crystal, system, method, remark, result
amorphous 1:3:6 indium-gallium-zinc oxide, "O atom (bonded to 1 In, 1 Ga and 2 Zn; 3.38 Å from the defect) at interstitial H (charge +1; as a hydroxyl; nearest metals Ga at 2.4 Å, In at 2.6 Å, In at 2.6 Å, Zn at 2.7 Å and Zn at 2.9 Å)", LAK on r²SCAN geometries, "such values missed their lab check; a learned potential made the glass; the sign means little, as η is near 1", ¹⁷O quadrupole coupling constant (C_Q) 3.42 MHz
amorphous InGaZnO4 (cooled at 3 K/ps), "O atom (bonded to 1 In, 1 Ga and 2 Zn; to 1 In, 1 Ga and 1 Zn without the defect; 3.11 Å from the defect) at an O vacancy holding two H (charge 0; as two H on metals; the missing O was bonded to 1 In, 1 Ga and 1 Zn; nearest metals Zn at 2.1 Å, In at 2.1 Å, Zn at 2.7 Å, Ga at 3.0 Å and Ga at 3.1 Å)", HSE06 on r²SCAN geometries, such values missed their lab check; a learned potential made the glass, ¹⁷O quadrupole coupling constant (C_Q) 4.20 MHz
amorphous In-Zn-O with In:Zn = 1:3, "O atom (bonded to 1 In and 3 Zn; 3.80 Å from the defect) at interstitial H (charge -1; as H on metal; nearest metals Zn at 1.6 Å, Zn at 1.8 Å, In at 2.2 Å, Zn at 2.6 Å and Zn at 3.4 Å)", HSE06 on r²SCAN geometries, such values missed their lab check; a learned potential made the glass; usually not the lowest form at this charge; includes a lasting rearrangement of the glass, ¹⁷O quadrupole coupling constant (C_Q) 4.29 MHz
amorphous 4:2:3 indium-gallium-zinc oxide, "O atom (bonded to 2 In and 1 Ga; 3.51 Å from the defect) at interstitial H (charge +1; as a hydroxyl; nearest metals Zn at 2.3 Å, In at 2.4 Å, Ga at 2.5 Å, Zn at 2.7 Å and In at 3.0 Å)", HSE06 on r²SCAN geometries, such values missed their lab check; a learned potential made the glass; includes a lasting rearrangement of the glass, ¹⁷O quadrupole coupling constant (C_Q) 4.78 MHz
amorphous In-Zn-O with In:Zn = 1:2, "O atom (bonded to 2 In and 2 Zn; 3.37 Å from the defect) at an O vacancy (charge 0; the missing O was bonded to 2 In and 2 Zn; nearest metals In at 1.5 Å, Zn at 1.9 Å, In at 2.6 Å, Zn at 3.0 Å and Zn at 3.0 Å)", LAK on r²SCAN geometries, such values missed their lab check; a learned potential made the glass, ¹⁷O quadrupole coupling constant (C_Q) 2.44 MHz
amorphous 3:1:2 indium-gallium-zinc oxide, "O atom (bonded to 2 In and 2 Zn; 3.95 Å from the defect) at interstitial H (charge +1; as a hydroxyl; nearest metals In at 2.6 Å, In at 2.7 Å, Ga at 2.9 Å, In at 3.0 Å and Ga at 3.1 Å)", r²SCAN, such values missed their lab check; a learned potential made the glass, ¹⁷O quadrupole coupling constant (C_Q) -2.84 MHz; electric-field-gradient (EFG) asymmetry η 0.60
amorphous 5:1:3 indium-gallium-zinc oxide, "O atom (bonded to 3 In and 1 Zn at 1.95 to 2.29 Å), undefected host, quenched structure no. 4", r²SCAN, such values missed their lab check; a learned potential made the glass, ¹⁷O quadrupole coupling constant (C_Q) 1.32 MHz; electric-field-gradient (EFG) asymmetry η 0.36
glassy Ga2O3, "O atom (bonded to 3 Ga; 2.62 Å from the defect) at an O vacancy holding one H (charge +1; as H on metal; the missing O was bonded to 3 Ga; nearest metals Ga at 1.8 Å, Ga at 1.8 Å, Ga at 2.6 Å, Ga at 3.1 Å and Ga at 3.4 Å)", r²SCAN, such values missed their lab check; a learned potential made the glass, ¹⁷O quadrupole coupling constant (C_Q) 6.60 MHz; electric-field-gradient (EFG) asymmetry η 0.27